{"compound": "antipolar orthorhombic (Pbca) Hf0.75Zr0.25O2 with Ca on 3.12% of the cation sites and compensating vacancies on 1.56% of the O sites", "system": "stress-free, one quasi-random Hf23Zr8CaO63 cell", "method": "LDA", "remark": "not checked against measurements", "pseudocubic short-axis length [angstrom]": 4.962, "intermediate pseudocubic lattice parameter [angstrom]": 5.030, "max(apc, bpc, cpc) [angstrom]": 5.191}
{"compound": "beta-Ga2O3", "space_group": "C2/m", "system": "vacancy of Ga next to interstitial H, on the Ga site with 4 O neighbours at a mean 1.84 Å, net spin 1 μB at charge -1 and 0 μB at charge -2, in a metastable form at charge -1", "method": "HSE06", "remark": "the host also self-traps holes; such energies were too low in their lab check", "vertical emission energy for radiative hole capture at charge state -2 [eV]": 0.44, "vertical valence-band-to-defect transition energy, initial charge -1 [eV]": 2.88}
{"compound": "β-Si3N4(0001) slab terminated by 6.0 NH2 and 6.0 NH per square nanometer of surface", "system": "C atom (in a molecule with no bond to the surface; bonded to O and Co; one of 6 alike) of intact adsorbed dicobalt hexacarbonyl tert-butylacetylene, θ = 0.67 nm⁻²", "method": "HSE06 ΔSCF on r²SCAN+rVV10 geometries", "remark": "not checked against measurements; less sure, as electrons probably drifted into a level that the hole pulls down", "core-level C 1s binding-energy shift (relative to C bonded to O and Co in gaseous CCTBA, a mean over 6 such atoms) [eV]": -0.97}
{"compound": "reaction (MeCp)* + O* → cyclo[C(CH2)CHCHCHCH]* + OH* on Rh(100)", "method": "optB88-vdW//rev-vdW-DF2", "remark": "the same calculation in rev-vdW-DF2 missed its lab check", "Ea relative to separately adsorbed reactants [eV]": 0.82}